Simulation summary

the gas-phase silylation SiH3N(CH3)2 + SiH2Cl2 → CH3N(CH3)SiH2SiHCl2 + H2 | PW6B95-D3(BJ)//ωB97X-D3(BJ) (remark: not checked against measurements) | ΔH‡ (298 K, singlet path, vs. separated reactants) 205.8 kJ/mol
Ti at the Σ3 (111)[1-10] STGB in bcc Mo, substitutional at Mo site, 5.82 solute atoms/nm² | LAK + Landauer transport (remark: the same calculation in r2SCAN missed its lab check on pure metals' clean boundaries; the solute hardly binds there; the solute's site lies off the boundary plane; the functionals differ widely on the added resistance; may not be converged) | increase in resistance-area product over the clean boundary 0.195 fΩ m² | RA 1.00 fΩ m² | mean electron reflection probability 53.8 % | Landauer conductance per unit cross-sectional area 0.5369 ×10¹⁵ S/m²
oxygen vacancy near the a-SiO2/a-InGaZnO4 interface, site in the amorphous InGaZnO4 film, 2.2 Å off interface 1, bonds to 1 gallium, 1 indium and 1 zinc | HISS (remark: one site in one model; a metastable level in HSE06; the same calculation in HSE06 missed its lab check) | trap energy E_T − E_V for the +1/0 transition, with respect to the a-InGaZnO4 valence band 2.34 eV
interstitial H in amorphous In-Zn oxide (In:Zn = 1:1), 162-atom sample no. 7, Fermi level at the conduction band minimum, against ½H2 | hybrid DFT (HSE06) (remark: a learned potential made the glass; not checked against measurements; includes a lasting rearrangement of the glass) | most-stable-site formation energy (charge -1, OH plus two adjacent trapped electrons) 0.47 eV
nitrogen incorporated in place of oxygen in a low-density amorphous InGaZnO4 network (mass density 5.24 g/cm³), at an O site with original bond lengths of 1.81 and 1.86 Å (Ga–O) and 2.00 Å (Zn–O), E_F at the CBM, relative to ½N2 and ½O2 | DD-PBE0 (remark: a learned potential made the glass; not checked against measurements, and a related check on crystals missed; one site in one model; includes a lasting rearrangement of the glass) | defect formation energy E^f[X^q] for q = +1 6.73 eV
heavily doped Si (Fd-3m) with Ge substituting for 0.463% of the host atoms (2.3×10²⁰ cm⁻³), neutral dopants arranged periodically, fixed undoped r2SCAN cell, without spin-orbit interaction | DFT (r2SCAN) (remark: not checked against measurements) | computed band gap E_g of the undoped host 0.779 eV
amorphous SiO2 of ordinary density, built by bond switching, reaction Si-O + HF → Si-F + H-O of one molecule with one Si-O bond, at one 1.64 Å bond picked for a low transition state, with the attacked Si bonded to 4 O, and the leaving O to 2 Si at an angle of 129° to the bond | r²SCAN on r²SCAN+rVV10 geometries (remark: the same calculation in r2SCAN+rVV10 missed its lab check on reaction energies; the glass is a bond-switching model) | E(product) − E(empty glass) − E(free molecule) -0.21 eV
an α-In2Se3-type monolayer of Ga2Se3, in a form with sixfold metals and the middle anion moved towards a lower metal, on its own relaxed lattice | DFT (r2SCAN) (remark: not checked against measurements) | energy relative to the polar form 0.54 meV per 5-atom cell